Relaxed structures from a DFT study of interstitial In near the interface of amorphous HfO2 on amorphous InGaZn4O7

They can include metastable forms and reference structures, such as a clean host or a free molecule. Learned potentials proposed many of the starting structures, and made any amorphous part.

A periodic cell (Ga11Hf40In12O157Zn44, charge +3), relaxed in r2SCAN:
264
Lattice="11 0 0 0 11 0 0 0 26.5684" pbc="T T T"
O 4.397 8.616 0.13
O 10.963 7.102 0.544
O 2.97 6.461 0.642
O 9.726 9.48 0.846
In 1.475 2.494 0.867
O 6.804 8.957 0.868
Zn 0.174 10.762 1.033
Zn 7.333 7.084 1.076
O 6.171 5.528 1.295
Zn 5.882 1.779 1.416
Zn 2.835 8.366 1.366
O 1.319 4.459 1.527
In 8.007 10.508 1.546
O 5.152 10.964 1.524
O 1.847 9.945 1.559
Zn 4.406 5.956 1.928
O 10.864 1.544 2.011
Zn 3.318 0.039 2.189
Zn 10.181 7.918 2.153
O 7.771 1.424 2.303
Zn 5.566 9.14 2.425
O 2.607 1.838 2.518
O 5.358 3.232 2.565
O 8.904 4.083 2.615
Zn 6.929 4.303 2.614
Ga 9.297 2.317 2.724
O 8.432 7.223 2.749
O 4.264 7.81 2.78
Zn 1.453 5.118 3.308
O 3.442 5.441 3.638
O 7.056 9.935 3.556
Zn 0.971 1.825 3.737
O 0.109 6.479 3.66
In 3.719 3.204 3.752
O 10.252 9.128 3.89
In 9.067 5.65 4.041
O 3.983 10.574 4.05
Zn 5.797 0.212 4.344
Ga 3.67 7.144 4.428
Zn 8.21 8.621 4.354
O 9.936 1.819 4.47
O 1.729 3.492 4.537
O 7.098 4.821 4.545
O 2.195 8.328 4.617
Zn 10.134 10.884 4.705
Ga 0.403 7.929 4.756
O 5.041 2.057 5.036
O 1.234 0.257 5.136
Ga 2.718 10.028 5.189
Zn 6.411 3.317 5.424
O 8.191 7.146 5.618
O 4.981 7.396 5.675
O 10.02 4.924 5.837
Zn 6.446 6.155 5.821
Zn 9.557 3 6.028
Zn 1.033 4.55 6.138
O 8.966 10.326 6.152
O 6.015 10.818 6.378
O 2.216 6.026 6.506
O 0.063 7.944 6.572
Zn 4.629 1.246 6.717
Ga 1.117 1.351 6.655
O 7.761 2.363 6.705
Zn 5.382 8.97 6.702
Ga 7.722 0.438 6.889
O 5.443 4.644 6.889
O 3.309 9.504 6.905
O 0.308 2.921 6.989
In 9.486 6.545 7.167
O 2.817 1.167 7.411
Zn 3.745 5.361 7.422
Zn 10.257 9.537 7.462
Zn 1.998 7.672 7.564
O 0.092 0.299 7.809
O 7.939 5.255 8.107
O 6.431 8.277 8.293
In 6.557 3.582 8.351
Ga 2.675 10.509 8.448
O 5.195 2.013 8.457
O 7.766 0.181 8.704
O 9.352 8.152 8.762
O 1.472 9.128 8.82
O 3.683 6.927 8.861
Zn 9.371 4.023 9.022
O 2.745 4.244 9.021
O 10.526 5.615 8.952
Zn 3.312 2.38 9.211
Ga 0.267 1.127 9.439
Zn 4.731 8.442 9.4
Zn 5.816 0.52 9.471
In 6.83 6.46 9.486
O 4.225 10.294 9.565
In 7.747 9.326 9.82
O 2.046 0.804 9.879
O 10.806 2.827 9.879
O 7.91 3.167 10.062
O 5.655 4.761 10.103
In 0.974 4.657 10.168
Ga 9.893 6.984 10.245
Zn 8.303 1.299 10.446
O 10.177 0.08 10.511
In 3.759 5.582 10.461
In 0.36 9.325 10.576
O 6.102 8.009 10.821
O 8.364 6.19 10.889
O 0.625 7.195 10.923
O 6.888 0.008 11.003
O 4.144 2.08 11.058
O 9.237 8.709 11.327
In 3.493 0.01 11.532
Zn 5.521 3.342 11.529
Zn 8.566 4.464 11.681
O 2.43 4.56 11.788
O 10.568 4.569 11.796
Zn 10.589 2.596 11.964
O 1.849 9.752 11.992
O 3.846 6.872 12.16
Zn 2.143 7.833 12.203
O 8.95 1.653 12.365
Zn 2.701 2.63 12.386
Zn 9.361 10.652 12.377
Ga 5.27 8.013 12.557
O 4.844 9.797 12.669
Zn 6.396 10.987 12.887
O 0.986 1.832 12.98
Zn 8.348 7.912 12.963
O 5.091 4.135 13.212
Zn 0.171 5.664 13.26
O 3.587 0.913 13.494
O 8.15 4.172 13.525
O 6.595 7.19 13.536
O 7.867 9.923 13.53
Zn 3.37 5.17 13.59
O 6.439 1.758 13.757
O 1.435 7.077 13.782
O 10.447 9.949 13.83
Zn 1.175 10.915 13.771
Zn 6.5 5.199 13.9
Ga 8.21 2.354 13.98
O 9.571 6.731 13.998
O 2.856 3.261 14.319
Zn 10.869 8.185 14.512
Hf 4.697 2.259 14.717
O 10.788 4.289 14.734
Zn 4.027 10.243 14.659
O 4.481 8.24 14.785
Hf 1.037 2.731 14.992
O 2.13 9.663 15.002
O 9.346 1.536 15.193
Hf 8.841 10.263 15.336
O 3.134 5.74 15.432
Hf 9.182 5.288 15.493
O 1.01 0.897 15.638
Hf 2.554 7.669 15.559
O 7.145 5.809 15.68
Hf 6.264 7.692 15.725
O 8.124 8.465 15.801
O 4.731 0.668 16.009
O 4.995 3.705 16.081
O 8.141 3.663 16.176
O 0.654 7.486 16.217
O 7.496 0.358 16.41
O 10.389 9.684 16.501
O 1.744 3.362 16.79
Hf 1.349 10.391 16.978
Hf 3.319 4.633 17.138
O 5.226 6.54 17.127
O 5.763 9.071 17.101
Hf 8.683 1.959 17.232
O 9.671 6.013 17.296
O 2.801 8.818 17.3
Hf 6.51 4.618 17.413
Hf 5.83 0.034 17.662
Hf 10.38 7.903 17.713
O 2.019 0.82 18.133
O 10.218 0.906 18.136
O 10.119 3.424 18.103
O 7.233 2.875 18.34
O 2.867 6.236 18.278
Hf 4.324 7.919 18.367
Hf 0.864 2.357 18.529
O 4.809 4.244 18.513
O 0.366 9.511 18.728
O 7.516 5.731 18.767
O 8.768 8.65 18.81
O 7.563 0.348 18.87
O 4.689 9.908 19.012
O 5.121 1.486 19.234
O 2.268 3.822 19.214
Hf 9.343 4.979 19.245
O 0.407 7.045 19.345
Hf 9.405 10.574 19.548
O 5.653 7.46 19.858
Hf 4.155 3.23 20.118
Hf 1.835 5.676 20.097
Hf 7.166 1.955 20.311
Hf 7.662 7.751 20.271
O 0.586 2.027 20.522
O 8.541 3.626 20.478
O 2.89 7.623 20.478
Hf 1.136 8.816 20.461
O 2.406 10.373 20.566
Hf 4.359 10.999 20.596
O 10.898 4.73 20.67
O 8.985 1.129 20.764
O 8.974 6.43 20.861
O 5.872 3.394 21.116
O 10.885 10.376 21.08
O 3.322 1.695 21.21
O 3.554 5.007 21.167
O 8.387 9.512 21.213
O 6.201 0.487 21.417
Hf 9.964 2.706 21.623
Hf 4.713 7.419 21.699
Hf 1.565 0.751 21.839
O 4.692 9.472 21.942
O 10.935 7.995 22.075
O 6.726 8.011 22.163
O 1.409 5.988 22.258
Hf 10.199 5.911 22.433
O 5.736 5.888 22.646
O 7.86 2.5 22.676
Hf 6.567 10.048 22.77
O 10.822 1.183 22.95
Hf 9.877 9.858 22.852
O 1.75 3.304 22.99
Hf 6.556 4.07 22.95
O 1.661 9.696 22.966
Hf 2.982 4.725 23.145
O 10.304 3.965 23.195
O 3.531 7.259 23.342
O 8.271 5.5 23.369
Hf 1.495 7.699 23.513
O 8.285 10.893 23.546
O 4.631 3.501 23.632
O 2.345 1.013 23.771
O 8.805 8.287 23.791
Hf 7.104 7.062 24.088
O 5.722 0.566 24.21
Hf 0.554 2.487 24.503
O 10.917 6.699 24.462
O 6.013 8.858 24.509
Hf 7.768 1.519 24.659
O 10.807 9.631 24.707
Hf 4.056 1.899 24.845
O 7.206 3.599 24.947
Zn 9.154 4.161 24.903
O 2.42 5.703 24.854
Hf 1.848 10.438 24.974
O 9.552 2.101 25.107
O 5.589 6.105 25.245
O 2.159 8.428 25.3
Hf 3.917 7.168 25.456
O 2.41 2.91 25.618
Hf 9.836 8.077 25.639
O 3.657 0.032 25.751
O 10.991 4.096 25.761
O 8.197 6.941 25.889
O 0.824 0.865 26.04
Hf 5.549 10.185 26.049
Zn 5.915 4.393 26.234
O 7.276 0.386 26.304
O 5.146 2.584 26.349
Hf 1.106 5.614 26.449

A periodic cell (Ga11Hf40In12O157Zn44, charge +3), relaxed in r2SCAN:
264
Lattice="11 0 0 0 11 0 0 0 26.5684" pbc="T T T"
O 4.417 8.614 0.069
O 2.982 6.445 0.6
O 10.973 7.114 0.568
In 1.4 2.563 0.84
O 6.788 8.941 0.853
O 9.699 9.472 0.891
Zn 0.075 10.82 0.993
Zn 7.324 7.08 1.083
O 1.867 10.015 1.147
O 6.135 5.535 1.291
Zn 2.811 8.377 1.258
Zn 5.87 1.798 1.429
O 1.308 4.514 1.512
O 5.176 10.973 1.466
In 7.966 10.49 1.579
Zn 4.366 5.949 1.93
Zn 3.295 0.085 1.991
O 10.801 1.564 2.004
Zn 10.153 7.907 2.184
O 7.72 1.417 2.334
Zn 5.506 9.137 2.385
O 2.549 1.842 2.46
O 5.331 3.231 2.604
O 8.869 4.091 2.61
Zn 6.898 4.318 2.603
O 4.161 7.832 2.731
Ga 9.241 2.323 2.754
O 8.4 7.228 2.769
Zn 1.406 5.146 3.3
O 7.004 9.899 3.527
O 3.399 5.462 3.642
Zn 0.919 1.838 3.707
In 3.642 3.199 3.726
O 0.075 6.5 3.673
O 3.921 10.542 3.845
O 10.256 9.137 3.903
In 9.012 5.657 4.052
Zn 5.725 0.21 4.258
Ga 3.615 7.183 4.398
Zn 8.176 8.658 4.431
O 9.893 1.826 4.49
O 1.657 3.502 4.497
O 7.045 4.794 4.538
O 2.156 8.355 4.74
Zn 10.101 10.898 4.696
Ga 0.357 7.922 4.806
O 4.893 2.005 5.018
O 1.218 0.307 5.117
Ga 2.709 10.104 5.087
Zn 6.288 3.262 5.316
O 8.109 7.131 5.644
O 4.907 7.416 5.665
O 9.946 4.919 5.826
Zn 6.362 6.146 5.771
Zn 9.473 3.014 6.081
Zn 0.944 4.513 6.112
O 8.879 10.27 6.071
O 6.05 10.818 6.242
O 2.108 5.971 6.522
Ga 1.01 1.369 6.649
O 7.673 2.36 6.63
O 10.93 7.873 6.595
Zn 5.406 9.006 6.635
Zn 4.485 1.061 6.654
Ga 7.692 0.445 6.835
O 5.344 4.652 6.796
O 3.535 9.98 6.76
O 0.227 2.936 7.018
In 9.378 6.464 7.216
Zn 3.704 5.416 7.386
Zn 10.122 9.504 7.437
O 2.662 1.332 7.508
O 10.868 0.33 7.716
Zn 1.739 7.473 7.661
In 6.464 3.551 8.211
O 7.824 5.234 8.159
O 5.104 1.973 8.321
O 6.306 8.302 8.285
Ga 2.651 10.591 8.365
O 1.489 9.156 8.56
O 7.685 0.192 8.658
O 9.212 8.197 8.739
O 3.497 6.943 8.857
O 2.614 4.245 9.032
O 10.44 5.72 9.033
Zn 3.31 2.437 9.124
Ga 0.003 1.159 9.346
Zn 4.598 8.444 9.347
Zn 5.764 0.547 9.375
In 6.709 6.471 9.483
O 4.137 10.323 9.547
Zn 8.936 4.33 9.664
In 7.634 9.349 9.803
O 1.732 0.599 9.872
O 10.486 2.811 9.925
O 5.456 4.838 9.931
In 0.809 4.521 10.032
O 7.412 3.044 10.113
Ga 9.827 7.211 10.279
In 0.644 9.594 10.421
O 10.025 10.945 10.412
Zn 8.177 1.307 10.485
In 3.604 5.585 10.465
O 8.395 6.01 10.743
O 5.965 7.977 10.789
O 0.559 7.54 10.886
O 6.736 0.011 10.964
O 4.045 2.127 10.973
Zn 5.733 3.353 11.302
O 8.918 8.607 11.386
In 3.567 0.052 11.531
O 2.263 4.612 11.834
O 10.607 4.595 11.832
Zn 10.525 2.622 12.009
O 1.933 9.825 12.054
O 3.77 6.846 12.188
Zn 2.096 7.893 12.183
O 8.952 1.578 12.331
Zn 9.37 10.518 12.282
Zn 2.711 2.672 12.359
Zn 8.919 5.361 12.45
Ga 5.219 7.967 12.532
O 4.833 9.757 12.707
Zn 6.355 10.997 12.87
O 0.985 1.868 12.985
O 5.15 4.079 13.039
Zn 0.707 5.401 13.212
Zn 8.183 8.078 13.187
O 3.655 0.933 13.48
O 7.864 10.052 13.537
Zn 3.552 5.163 13.577
O 6.491 7.115 13.555
O 8.194 4.149 13.722
O 6.475 1.74 13.78
O 1.427 7.094 13.75
O 10.44 9.889 13.803
Zn 1.151 10.901 13.764
Ga 8.245 2.295 13.918
O 9.448 6.651 13.905
Zn 6.448 5.057 14.037
O 2.911 3.274 14.302
Zn 10.803 8.07 14.383
Hf 4.747 2.235 14.704
O 10.901 4.334 14.732
Zn 4.024 10.236 14.661
O 4.443 8.239 14.855
Hf 1.103 2.729 15.001
O 2.127 9.674 15.023
O 9.351 1.552 15.202
Hf 8.875 10.293 15.341
O 3.154 5.755 15.386
Hf 9.241 5.264 15.534
O 1.005 0.893 15.628
Hf 2.507 7.673 15.552
O 8.082 8.48 15.636
O 7.189 5.817 15.721
Hf 6.226 7.663 15.737
O 4.759 0.67 16.019
O 5.1 3.77 15.984
O 0.569 7.422 16.125
O 8.231 3.713 16.315
O 7.528 0.354 16.439
O 10.384 9.665 16.523
O 1.829 3.346 16.796
Hf 1.337 10.399 16.984
Hf 3.383 4.65 17.097
O 5.214 6.496 17.15
O 5.794 9.039 17.134
Hf 8.717 1.952 17.263
O 9.684 6.009 17.349
O 2.731 8.767 17.32
Hf 6.561 4.62 17.45
Hf 5.852 0.016 17.678
Hf 10.438 7.883 17.731
O 2.056 0.8 18.136
O 10.254 0.886 18.138
O 10.183 3.409 18.142
O 2.867 6.197 18.263
O 7.258 2.851 18.375
Hf 4.303 7.902 18.383
O 4.829 4.171 18.471
Hf 0.911 2.342 18.557
O 7.533 5.744 18.82
O 8.799 8.615 18.786
O 0.382 9.506 18.75
O 7.579 0.313 18.894
O 4.649 9.9 18.992
O 5.141 1.456 19.239
O 2.293 3.79 19.254
Hf 9.38 4.966 19.271
O 0.454 7.033 19.354
Hf 9.428 10.546 19.564
O 5.666 7.454 19.84
Hf 4.178 3.19 20.111
Hf 1.865 5.646 20.106
Hf 7.687 7.707 20.24
Hf 7.197 1.935 20.334
O 2.932 7.604 20.449
O 0.626 1.99 20.536
O 8.569 3.622 20.498
Hf 1.161 8.799 20.47
O 2.434 10.34 20.634
Hf 4.385 10.97 20.608
O 9.028 1.126 20.748
O 10.934 4.712 20.679
O 9.025 6.423 20.867
O 5.892 3.381 21.108
O 10.91 10.351 21.099
O 3.363 1.665 21.237
O 3.593 4.992 21.166
O 8.406 9.492 21.201
O 6.23 0.465 21.417
Hf 10.007 2.693 21.621
Hf 4.751 7.385 21.692
Hf 1.598 0.733 21.894
O 4.752 9.437 21.926
O 6.774 7.96 22.138
O 10.979 7.972 22.087
O 1.447 5.967 22.259
Hf 10.225 5.903 22.451
O 5.761 5.864 22.649
O 7.877 2.475 22.662
Hf 6.646 10.001 22.727
O 1.771 3.24 22.941
Hf 6.577 4.045 22.949
Hf 9.953 9.84 22.895
O 10.831 1.169 22.951
Hf 2.989 4.669 23.129
O 1.614 9.699 23.054
O 10.343 3.955 23.199
O 3.573 7.304 23.341
O 8.305 5.475 23.373
Hf 1.539 7.681 23.525
O 8.333 10.87 23.532
O 4.651 3.476 23.622
O 2.327 0.982 23.842
O 8.863 8.253 23.784
Hf 7.146 7.042 24.084
O 5.765 0.557 24.209
Hf 0.573 2.467 24.496
O 10.953 6.687 24.492
O 6.089 8.849 24.477
Hf 7.786 1.489 24.645
O 2.445 5.694 24.808
O 10.783 9.669 24.799
Hf 4.064 1.893 24.855
O 7.218 3.575 24.94
Zn 9.174 4.133 24.905
O 9.566 2.103 25.094
Hf 1.856 10.415 25.119
O 5.628 6.089 25.234
O 2.144 8.372 25.33
Hf 3.955 7.141 25.43
O 2.433 2.93 25.603
Hf 9.847 8.075 25.671
O 3.708 0.039 25.752
O 0.021 4.081 25.775
O 8.209 6.935 25.901
O 0.8 0.927 26.047
Hf 5.601 10.181 26.007
Zn 5.93 4.385 26.226
O 7.333 0.358 26.294
O 5.154 2.589 26.359
Hf 1.115 5.648 26.408

A periodic cell (Ga11Hf40In12O157Zn44, net moment 1 μB), relaxed in r2SCAN:
264
Lattice="11 0 0 0 11 0 0 0 26.5684" pbc="T T T"
O 4.438 8.613 0.031
O 10.965 7.105 0.542
O 2.99 6.455 0.61
In 1.498 2.546 0.836
O 6.8 8.997 0.883
O 9.739 9.476 0.866
Zn 0.123 10.824 1.033
Zn 7.322 7.13 1.086
O 1.91 9.996 1.151
O 6.182 5.557 1.267
Zn 2.893 8.377 1.314
O 5.188 0.007 1.447
O 1.331 4.509 1.442
Zn 5.863 1.837 1.452
In 8.025 10.545 1.565
Zn 4.41 5.911 1.924
Zn 3.326 0.069 2.034
O 10.847 1.599 1.952
O 7.745 1.5 2.231
Zn 10.189 7.921 2.179
O 2.606 1.825 2.461
Zn 5.555 9.23 2.455
O 5.313 3.315 2.554
O 8.902 4.156 2.554
Zn 6.921 4.343 2.628
Ga 9.276 2.386 2.675
O 8.422 7.243 2.743
O 4.301 7.817 2.721
Zn 1.447 5.209 3.192
O 3.413 5.478 3.611
O 7.074 9.994 3.552
Zn 0.929 1.823 3.691
O 0.087 6.522 3.651
In 3.68 3.203 3.758
O 10.244 9.161 3.918
O 4.017 10.493 3.869
In 9.053 5.669 4.059
Zn 8.185 8.615 4.299
Zn 5.779 0.256 4.359
O 9.897 1.878 4.41
O 1.647 3.538 4.356
Ga 3.683 7.183 4.369
O 7.099 4.84 4.542
O 2.182 8.341 4.512
Zn 10.043 10.947 4.646
Ga 0.396 7.951 4.797
O 4.959 2.025 5.039
O 1.294 0.308 5.074
Ga 2.741 10.043 5.062
Zn 6.308 3.349 5.423
O 8.2 7.209 5.623
Zn 0.967 4.615 5.832
O 4.888 7.285 5.77
O 9.979 4.935 5.857
Zn 9.467 3.024 5.99
Zn 6.551 6.135 5.958
O 9.021 10.578 6.233
O 6.021 10.812 6.331
O 2.124 5.921 6.568
O 0.019 7.939 6.59
Ga 1.224 1.284 6.656
O 7.705 2.436 6.697
Zn 5.341 8.978 6.736
Zn 4.633 1.202 6.778
O 0.348 2.857 6.815
O 5.43 4.612 6.816
O 3.366 9.626 6.765
Ga 7.642 0.531 6.959
Zn 3.955 5.801 7.119
In 9.406 6.589 7.276
Zn 10.156 9.556 7.406
O 2.833 1.138 7.572
O 0.469 0.051 7.862
Zn 1.591 7.264 7.887
O 7.74 5.496 8.051
In 6.634 3.648 8.34
O 6.299 8.34 8.339
Ga 2.549 10.281 8.317
O 5.246 2.046 8.437
Zn 0.475 3.953 8.406
O 10.839 5.763 8.697
O 7.621 0.282 8.768
O 3.548 6.878 8.818
O 9.383 8.402 8.813
O 1.51 8.885 9.018
Zn 3.397 2.335 9.175
O 2.265 3.935 9.344
Zn 4.59 8.422 9.444
Ga 0.177 0.935 9.469
O 10.552 2.647 9.632
In 6.736 6.477 9.58
O 4.017 10.297 9.577
Zn 5.664 0.637 9.734
In 7.658 9.369 9.797
O 5.41 4.854 10.007
O 1.864 1.167 10.25
O 7.431 3.07 10.346
Zn 8.318 1.328 10.42
In 3.406 5.486 10.38
Ga 10.251 5.948 10.416
In 10.886 8.964 10.417
O 10.005 10.943 10.426
O 8.445 6.085 10.923
O 5.999 8 10.854
O 4.335 1.938 10.999
In 1.133 3.107 11.04
O 6.896 10.977 11.137
Zn 5.71 3.356 11.322
O 0.428 7.083 11.254
O 8.903 8.872 11.543
In 3.247 10.971 11.527
Zn 8.405 4.211 11.553
O 10.521 4.482 11.69
O 1.507 9.789 11.974
O 2.451 4.442 12.06
O 3.7 6.818 12.171
Zn 2.083 7.953 12.173
Zn 9.286 10.636 12.307
O 8.887 1.57 12.492
Zn 3.367 2.698 12.568
Zn 8.297 7.372 12.565
Ga 5.155 7.934 12.556
O 4.639 9.72 12.619
O 0.962 1.97 12.987
Zn 10.232 2.86 13.001
Zn 6.336 10.737 12.953
O 5.123 3.971 13.14
Zn 0.308 5.737 13.076
O 6.538 7.024 13.433
O 3.642 0.949 13.536
O 8.164 4.043 13.529
Zn 3.48 5.23 13.623
Zn 1.017 10.892 13.706
O 1.407 7.17 13.825
O 6.383 1.534 13.926
Zn 6.456 5.082 13.93
O 9.601 6.622 13.895
O 10.179 9.992 13.915
Ga 8.033 2.237 14.098
O 7.14 9.574 14.321
Zn 10.746 8.178 14.405
O 3.027 3.242 14.511
O 10.819 4.132 14.546
Zn 4.034 10.224 14.598
O 4.511 8.215 14.794
Hf 4.764 2.175 14.919
O 2.142 9.725 14.927
Hf 1.224 2.721 15.053
O 9.285 1.506 15.253
Hf 9.217 5.218 15.389
Hf 8.73 10.301 15.414
O 3.098 5.765 15.474
Hf 2.579 7.725 15.487
O 1.005 0.884 15.589
O 7.253 5.864 15.603
Hf 6.501 7.841 15.551
O 5.127 3.752 16.131
O 8.486 8.303 16.112
O 4.655 0.621 16.158
O 8.143 3.677 16.206
O 0.647 7.909 16.209
O 7.467 0.471 16.516
O 10.256 9.974 16.648
O 1.808 3.387 16.856
Hf 1.313 10.296 16.902
O 5.373 6.561 17.033
O 9.806 5.983 17.104
O 5.908 9.087 17.061
Hf 3.395 4.686 17.187
O 2.901 8.817 17.239
Hf 8.7 2.013 17.325
Hf 6.606 4.73 17.43
Hf 10.119 7.997 17.517
Hf 5.851 0.056 17.727
O 1.961 0.733 18.083
O 10.22 3.495 18.087
Hf 4.482 7.937 18.218
O 10.208 1.008 18.292
O 2.971 6.278 18.338
O 7.272 2.961 18.407
Hf 0.905 2.322 18.544
O 4.903 4.324 18.552
O 0.353 9.374 18.685
O 7.715 5.875 18.753
O 7.588 0.425 18.948
O 8.739 8.706 18.9
O 4.763 9.872 19.029
O 5.099 1.5 19.214
O 2.34 3.83 19.222
Hf 9.591 5.119 19.211
O 0.229 6.775 19.244
Hf 9.399 10.609 19.607
O 5.638 7.407 19.833
Hf 4.201 3.242 20.117
Hf 1.823 5.677 20.118
Hf 7.677 7.681 20.276
Hf 7.252 2.042 20.382
O 8.679 3.687 20.442
Hf 1.123 8.832 20.424
O 0.671 2.003 20.525
O 2.752 7.574 20.644
O 2.426 10.353 20.612
Hf 4.388 10.997 20.602
O 10.985 4.665 20.736
O 9.036 1.163 20.844
O 9.008 6.425 20.947
O 5.907 3.449 21.121
O 10.911 10.378 21.077
O 3.38 1.692 21.239
O 3.555 4.979 21.218
O 8.381 9.538 21.266
O 6.218 0.523 21.407
Hf 10.072 2.77 21.588
Hf 4.716 7.389 21.682
Hf 1.613 0.759 21.91
O 4.75 9.458 21.903
O -0.001 7.987 22.04
O 6.747 7.989 22.131
O 1.412 5.92 22.319
Hf 10.207 5.926 22.516
O 7.836 2.538 22.646
O 5.77 5.9 22.612
Hf 6.665 10.033 22.688
O 1.688 3.156 22.885
Hf 9.954 9.875 22.885
O 10.839 1.157 22.959
Hf 6.546 4.09 22.992
O 1.613 9.725 23.048
Hf 2.899 4.594 23.137
O 10.305 3.97 23.216
O 8.285 5.489 23.444
O 3.605 7.347 23.368
Hf 1.574 7.702 23.464
O 8.332 10.895 23.537
O 4.62 3.488 23.613
O 8.897 8.249 23.749
O 2.372 0.965 23.838
Hf 7.144 7.094 24.085
O 5.759 0.614 24.201
Hf 0.533 2.446 24.517
O 10.97 6.721 24.465
O 6.147 8.915 24.464
Hf 7.77 1.505 24.636
Hf 4.085 1.88 24.844
O 2.462 5.677 24.802
O 10.78 9.704 24.786
Zn 9.151 4.145 24.925
O 7.201 3.574 24.966
O 9.552 2.107 25.111
Hf 1.872 10.406 25.114
O 5.637 6.096 25.203
O 2.128 8.358 25.304
Hf 3.946 7.124 25.437
O 2.415 2.954 25.538
O 10.998 4.113 25.735
Hf 9.868 8.106 25.66
O 3.719 0.037 25.752
O 8.198 7.022 25.896
O 0.825 0.92 26.036
Hf 5.617 10.194 26.023
O 7.355 0.357 26.259
Zn 5.936 4.392 26.258
O 5.12 2.607 26.363
Hf 1.113 5.655 26.375
